Simulation summary

Formula; Space group; System; Functional; Remark; Result
trigonal ScMnGe; #157; C_i^×, 27-atom cell, from the pure elements; r²SCAN+rVV10; doubtful: it includes the strain energy of another functional's geometry; defect formation energy 0.43 eV
monoclinic Y6Ge3Se2Te; #12; V_Ge^× (site 1 of 2), 36-atom cell; r2SCAN; -; density of states within about 0.4 eV of the Fermi level 0.199 states/eV per atom
tetragonal MoPt2Cu(110) surface; #123; 5.8 Å film; HSE06; -; density of states within about 0.2 eV of the Fermi level 0.426 states/eV per atom
cubic VMnCoSi; #216; -; PET-OMat-S (machine-learned potential); -; "longitudinal speed of sound in a polycrystal 6.679 km/s; transverse speed of sound in a polycrystal 3.244 km/s; elastic Debye temperature 484.0 K"
orthorhombic La2RuN3; #71; C_N (next to 2 Ru), 1 in 15; MACE-MPA-0 (machine-learned potential); -; substitution energy 1.50 eV
orthorhombic Ti2NbVSi4; #47; Pb_Ti (next to 4 Nb and 8 Si), 12.5% Pb; r2SCAN; -; density of states within about 0.4 eV of the Fermi level 0.506 states/eV per atom
tetragonal NbW3Mo2; #123; V_W^× (next to 4 Mo and 4 W), 24-atom cell, from the pure elements; SCAN+rVV10; doubtful: it includes the strain energy of another functional's geometry; defect formation energy 4.54 eV
orthorhombic SrCaPb; #62; Ga_Pb, 1 in 8; r2SCAN; -; substitution energy 1.41 eV
MnNiN2; I-42d; Al substituting for Ni, 1 in 8; SevenNet-0 (machine-learned potential); -; substitution energy -1.91 eV
monoclinic HfNbSe3Te; #6; -; rVV10; -; "density of states within about 0.4 eV of the Fermi level 0.525 states/eV per atom; shear modulus (Hill average) 23.62 GPa; Young's modulus (Hill average) 58.51 GPa; Poisson's ratio (Hill average) 0.238"
tetragonal TiPd6Bi; #123; V_Bi^×, 32-atom cell, from the pure elements; r2SCAN; -; defect formation energy 1.25 eV
hexagonal TiCoGe(10-10) surface; #186; 10.3 Å film; PBEsol; -; calculated band gap 0.00 eV
monoclinic CoNi2Al4(100) surface; #12; 4.4 Å film; vdW-DF3-opt2; doubtful: the k-mesh, or the interpolation on it, may be too coarse; work function 4.40 eV
Cr2CoB2; P4/mbm; (101) surface, 5.2 Å film; HISS; -; net moment 1.40 μB per atom
rhombohedral HgMgTe2; #160; -; HSE06@PBE; -; calculated band gap 0.95 eV
monoclinic MnTiVS4; #8; -; r2SCAN; doubtful; volume 18.0 Å³ per atom
tetragonal La5InTe4; #87; In_i^×, 30-atom cell, from the pure elements; MACE-MPA-0 (machine-learned potential); -; defect formation energy 2.16 eV
orthorhombic Pt5In2; #66; In_Pt^× (site 1 of 3), 28-atom cell; r2SCAN; -; density of states within about 0.4 eV of the Fermi level 0.417 states/eV per atom
KAuCdSe2; P-1; Ba substituting for K, 1 in 6; PET-OMat-S (machine-learned potential); doubtful: it relaxed to a cell whose proportions differ from the given one's by over 8%; substitution energy -1.10 eV
LaPd4Zn8; C2/m; -; PBEsol; -; density of states within about 0.4 eV of the Fermi level 0.460 states/eV per atom
rhombohedral Pt4Ni3; #146; V_Pt^× (site 1 of 2), 28-atom cell; PBEsol; -; "density of states within about 0.4 eV of the Fermi level 1.482 states/eV per atom; spin polarisation near the Fermi level -35.77 %; net spin moment of the cell 12.86 μB; largest spin moment on one atom 0.792 μB"
monoclinic Ru6Al5P; #12; Ga_Al (site 2 of 3), 1 in 10; PET-OMat-S (machine-learned potential); -; substitution energy 0.85 eV
Ta11Ru; C2/m; neutral O interstitial, 24-atom cell, Ta-rich; PBEsol; -; defect formation energy -3.61 eV
tetragonal Cd5STe4; #119; I_S, 1 in 5; PBEsol; -; "calculated widest gap near the Fermi level 0.547 eV; calculated gap between filled and empty levels 0.000 eV"
tetragonal Nb3VIr4; #139; -; BEEF-vdW; doubtful: it includes the strain energy of another functional's geometry; energy of formation -0.50 eV per atom
triclinic HgZnC4N4S4; #1; C_N^×, 28-atom cell; GW (G0W0@r²SCAN); -; calculated gap between filled and empty levels 2.334 eV
cubic PtAg3; #221; Al_Pt, 1 in 8; PET-OMat-S (machine-learned potential); -; substitution energy -0.41 eV
SrMg6Ge2; P4/mmm; As substituting for Ge, 1 in 8; HSE06; -; density of states within about 0.4 eV of the Fermi level 0.288 states/eV per atom
orthorhombic Mn6Rh5Pd(010) surface; #65; 19.1 Å film; HSE06; -; "density of states within about 0.2 eV of the Fermi level 0.436 states/eV per atom; spin polarisation near the Fermi level 16.96 %; largest spin moment on one atom 4.424 μB"
monoclinic Sr3As2; #12; Sn_As, 1 in 14; LDA; -; "calculated widest gap near the Fermi level 0.208 eV; calculated gap between filled and empty levels 0.000 eV"
cubic VW3; #225; -; LDA; -; "density of states within about 0.2 eV of the Fermi level 0.414 states/eV per atom; mean Fermi velocity 7.346 10⁵ m/s"
monoclinic InZr5N4; #12; -; BEEF-vdW; -; density of states within about 0.4 eV of the Fermi level 0.595 states/eV per atom